Calculated properties

At the PBE level, BiMn2ScO6 [R3] (-2.4% biaxial strain in the (0001) plane, other dimensions held) shows an avg. NN distance rNN of 2.014 angstrom, a minimum first-shell coordination distance d_min of Bi of 2.328 angstrom and a longest Bi–neighbour distance in the first coordination sphere of 2.417 angstrom.
According to GFN1-xTB (tight binding), ordered W₀.₇₅Mo₀.₂₅S₁.₅Se₀.₅ [P3m1, trigonal] has a V/N of 17.5 Å³/atom.
At the PET-MAD-S 1.6+D3(BJ) (machine-learned potential) level, ordered AuGa₀.₅Al₀.₅S₂ [I-4, tetragonal] (at a pressure of 4.5 GPa) shows a V/N of 19.6 Å³/atom.
According to PBEsol, La2RuGaO6 [P4/mmm] has a magnetic moment per atom of 0.05 μB per atom.
According to PBE, Mg₂CrNi₅B₂ [P4/mbm, tetragonal] has a largest single-site spin moment (m_max) of 2.730 μ_B.
According to PBE, ZrHfN2 [P4/mmm] has a B0 of 260 GPa.
At the revPBE level, a 2D slab of In₅GaTe₂Se₄ (in-plane εxx = εyy = +1.5%) (remark: doubtful) shows an EA of 4.18 eV.
According to PET-OMat-S (machine-learned potential), GeSiO4 [P-421m] (+1.2% biaxial strain in the (100) plane) has a strain energy per atom of 3.669 meV atom⁻¹ and a mean biaxial stress (tension positive) of 5.535 GPa.
At the PBE+U level, Fe₂HgN₂O₈ [Fddd, orthorhombic] shows a formation enthalpy of -0.63 eV per atom.
According to PBE, AlAg [C2/m] (-0.5% biaxial strain in the (100) plane) has an a of 9.805 angstrom, a lattice constant b of 2.925 angstrom, a c of 4.759 angstrom, a theoretical density of 6.615 g/cc, an avg. NN distance rNN of 2.780 angstrom and a minimum first-shell coordination distance d_min of Ag of 2.780 angstrom.
At the PBE level, PtCuNi [F-43m, cubic] (remark: without LO-TO splitting) shows a highest optical phonon frequency at Γ of 242 cm-1.
At the PBEsol level, Zr3N2O3 [Cmcm] (-1% uniaxial strain along [001]) shows an a of 4.045 angstrom, a lattice constant b of 10.61 angstrom, a c of 10.47 angstrom, a theoretical density of 5.171 g/cc, an avg. NN distance rNN of 2.097 angstrom and a minimum first-shell coordination distance d_min of Zr of 2.076 angstrom.
At the PBEsol level, Li2ClBr [P3m1] (-1% biaxial strain in the (0001) plane) shows a strain energy per atom of 0.470 meV atom⁻¹ and a mean biaxial stress (tension positive) of -0.342 GPa.
According to MACE-MPA-0+D3(BJ) (machine-learned potential), KLaHf₂O₆ [P4/mmm, tetragonal] (at a pressure of 6 GPa) (remark: without LO-TO splitting) has a highest optical phonon frequency at Γ of 828 cm-1.
At the MACE-MPA-0 (machine-learned potential) level, MgAl₂HfO₆ [I-42m, tetragonal] (remark: without LO-TO splitting) shows a highest optical phonon frequency at Γ of 888 cm-1.
At the PBE level, ZrS [P6₃/mmc, hexagonal] shows a DOS within ~0.2 eV of EF of 0.418 states/eV per atom.
According to rev-vdW-DF2, GeSb₂S₄ [R3m, rhombohedral] (+3% uniaxial deformation along [11-20]) has a V/N of 23.4 Å³/atom.
At the PET-MAD-S 1.6 (machine-learned potential) level, TaSi₄C₅ [Imm2, orthorhombic] shows a V/N of 11.1 Å³/atom.
At the PBE level, SnSi4Ge5 [Cm] (+3.6% biaxial strain in the (010) plane, other dimensions held) shows a computed band gap of 0.00 eV.
At the mBJ level, Cd4SeTe3 [Cm] (+1.2% biaxial strain in the (100) plane) shows a direction-averaged hole mass mh (harmonic mean) of 0.354 m_e.
At the PBE+D3(BJ) level, MgCd₃Zn₂O₆ [Cm, monoclinic] (remark: doubtful: it includes the strain energy of another functional's geometry) shows a formation enthalpy of -1.40 eV per atom.
At the MS2 level, AuIn2 [Fm-3m] shows a DOS within ~0.2 eV of EF of 0.323 states/eV per atom and an average Fermi velocity of 12.04 10⁵ m/s.
According to PET-OMAD-S+D3(BJ) (machine-learned potential), GeSi2N4 [P21/m] (-0.8% biaxial strain in the (001) plane) has a V/N of 10.8 Å³/atom.
At the HSE06 level, ordered AlSe₀.₅S₀.₅ [P-6m2, hexagonal] (with the lattice vectors of Ga₂SeS) shows a computed band gap of 1.83 eV.